DFT results

magnesium at the Σ19 (331)[1-10] symmetric tilt grain boundary in face-centered cubic copper (1.11 nm² per solute atom) was studied in r²SCAN (remark: this method missed its lab check), where its segregation energy from a substitutional site in bulk Cu (negative if bound) (most stable site) equals -0.35 eV.